Q: What does SevenNet-l3i5 (machine-learned potential) give for Sr₂FeH₆ (111) (Fm3̄m) (slab thickness = 17.2 Å)?
A: The surface energy σ is 0.25 J m⁻².

Q: What does revPBE give for MnP-type cobalt monophosphide (001) (slab thickness = 8.2 Å)?
A: The calculated band gap E_g is 0.00 eV.

Task: estimate the PET-OMAD-S (machine-learned potential) result for the point defect V_Sb⁰ (next to 2 Ga and 2 In) in InGa₂AlSb₄ (Pmm2) (32-atom supercell at -1.6% (001) epitaxial strain ({001} in tetragonal indexing), pure-element chemical potentials).
Answer: E_f 2.15 eV

Q: What does PBEsol give for a free-standing 2D crystal of Bi₆Te₅SSe₃?
A: The formation energy from the elements is -0.24 eV/atom.

Task: estimate the PET-OMat-S (machine-learned potential) result for the (110) surface of RuNi2Si6 (Immm) (6.3 Å film).
Answer: surface energy σ 1.17 J m⁻²

Q: What does HSE06 give for MnZnS2 (P3m1) (remark: not the ground state)?
A: The largest atomic spin magnetic moment is 4.479 μB.

Q: What does PBEsol give for a sheet of WMoTe4 (Pmma) (2 layers)?
A: The ionisation energy is 4.73 eV.

Task: estimate the r2SCAN result for LiPdAl₂ (Fm3̄m).
Answer: mean density of states in a window of roughly ±0.4 eV centred on E_F 0.214 states/eV per atom